When an ordered monolayer of the carboxylic acid C12H24O3 (R-COOH → RCOO* + H*, R = 11-hydroxyundecyl, H* on a surface anion) on bare monoclinic WO3(001) (3.69 molecules per nm², 2 per cell) is calculated with rev-vdW-DF2 (remark: this kind of calculation missed its lab check; protons moved, so the layer isn't quite the equation's product), the SAM thickness (uncoated surface's top atom to molecules' top atom, H atoms excluded) is 10.9 angstrom. We ran rev-vdW-DF2 on an ordered monolayer of the thiol C12H10S (R-SH → RS* + ½ H2, R = biphenyl-4-yl) on clean molybdenum (110) surface (molecular coverage 4.09 nm⁻², 2 per periodic cell) (remark: this kind of calculation missed its lab check) and found that its SAM thickness (uncoated surface's top atom to molecules' top atom, H atoms excluded) is 9.9 angstrom. We ran rev-vdW-DF2 on an ordered monolayer of the carboxylic acid C5H10O2 (R-COOH → RCOO* + ½ H2, R = butyl) on clean ruthenium (0001) surface (molecular coverage 5.29 nm⁻², 1 per periodic cell) (remark: this kind of calculation missed its lab check) and found that its SAM thickness (uncoated surface's top atom to molecules' top atom, H atoms excluded) is 7.4 angstrom. When an ordered monolayer of the thiol C10H5F17S (R-SH → RS* + H*, R = 1H,1H,2H,2H-perfluorodecyl, H* on a surface anion) on bare wurtzite ZnO(10-10) (molecular coverage 2.39 nm⁻², 2 per periodic cell) is calculated with rev-vdW-DF2 (remark: this kind of calculation missed its lab check), the SAM thickness (uncoated surface's top atom to molecules' top atom, H atoms excluded) is 10.2 angstrom. When an ordered monolayer of the amine C10H6F17N (R-NH2 → RNH2*, R = 1H,1H,2H,2H-perfluorodecyl) on adsorbate-free Cu2O(111) (molecular coverage 1.61 nm⁻², 1 per periodic cell) is calculated with rev-vdW-DF2 (remark: this kind of calculation missed its lab check; a non-stoichiometric surface may be more stable; includes a rearrangement of the surface; the reference surface relaxed to a lower form), the SAM thickness (uncoated surface's top atom to molecules' top atom, H atoms excluded) is 7.2 angstrom. When an ordered monolayer of the amine C10H6F17N (R-NH2 → RNH2*, R = 1H,1H,2H,2H-perfluorodecyl) on pristine anatase TiO2(101) (molecular coverage 3.45 nm⁻², 2 per periodic cell) is calculated with rev-vdW-DF2 (remark: this kind of calculation missed its lab check), the SAM thickness (uncoated surface's top atom to molecules' top atom, H atoms excluded) is 13.2 angstrom. When an ordered monolayer of the amine C4H11N (R-NH2 → RNH2*, R = butyl) on bare Co(0001) (5.44 molecules per nm², 2 per cell) is calculated with rev-vdW-DF2 (remark: this kind of calculation missed its lab check), the SAM thickness (uncoated surface's top atom to molecules' top atom, H atoms excluded) is 7.0 angstrom. We ran rev-vdW-DF2 on an ordered monolayer of the alkyne C8H6 (R-C≡CH → RCC* + ½ H2, R = phenyl) on clean copper (111) surface (molecular coverage 4.55 nm⁻², 2 per periodic cell) (remark: this kind of calculation missed its lab check) and found that its SAM thickness (uncoated surface's top atom to molecules' top atom, H atoms excluded) is 6.1 angstrom.